Calculated properties

According to DFT-r2SCAN, Al2ZrO5 in Cmcm (+3% biaxial strain in the (001) plane) has a computed smallest direct gap of 5.281 eV. According to PBE+D3(BJ), AlB3N4 in Imm2 (at 4 GPa) (remark: doubtful) has a hole mass (harmonic mean over directions) of 1.107 m_e. At the DFT-PBEsol level, HfGeO4 in Cmmm shows a lattice constant a of 6.535 Å, a lattice constant b of 6.652 Å, a lattice constant c of 3.050 Å, a density of 7.894 g/cm³, a mean distance to the nearest neighbour of 1.942 Å and a shortest distance from O to its first shell of neighbours of 1.897 Å. According to DFT-PBE, Ca3AsPO8 in R3m has a mean electron effective mass of 0.51 electron masses.